Calculated properties

C1 N2 Nb2 Ti1 (I4mm, No. 107) was studied in DFT (PBEsol), where its minimum optical phonon frequency ω_min at the Γ point (imaginary modes negative) equals 162.8 cm-1. Within B3LYP+SOC, BePbZn2S4 (I-42m) is found to have a minimum optical phonon frequency ω_min at the Γ point (imaginary modes negative) of 70.52 cm-1. Within DFT (PBEsol), Ag1 Mg2 Pt1 (P4/mmm, No. 123) is found to have a minimum optical phonon frequency ω_min at the Γ point (imaginary modes negative) of 36.99 cm-1. Within DFT (PBEsol), Au1 Cu1 Sn8 (C222, No. 21) is found to have a minimum optical phonon frequency ω_min at the Γ point (imaginary modes negative) of 33.39 cm-1. CaAlGa3O7 (P1) (+1% uniaxial strain along [010]) was studied in r2SCAN meta-GGA, where its minimum optical phonon frequency ω_min at the Γ point (imaginary modes negative) equals 87.08 cm-1. Within r2SCAN meta-GGA, Ag1 Ca1 Se3 Y1 (Cmcm, No. 63) is found to have a minimum optical phonon frequency ω_min at the Γ point (imaginary modes negative) of 41.26 cm-1. Within PET-OMAD-S (machine-learned potential), B1 Fe1 (P-6m2, No. 187) (+1.5% (11-20) biaxial strain) is found to have a minimum optical phonon frequency ω_min at the Γ point (imaginary modes negative) of 507.2 cm-1. Within vdW-DF2, Ga2 In2 P1 Sb3 (P3m1, No. 156) (under uniaxial strain of +1.6% in the [0001] direction) is found to have a minimum optical phonon frequency ω_min at the Γ point (imaginary modes negative) of 27.94 cm-1.